crystal; symmetry; observed; theory; heat of formation [eV per atom]
Zr2Si; I4/mcm; formation enthalpy = -210 kJ/mol (298 K); r2SCAN; -0.84
TiCuPt3Al; Amm2; -; r2SCAN; -0.77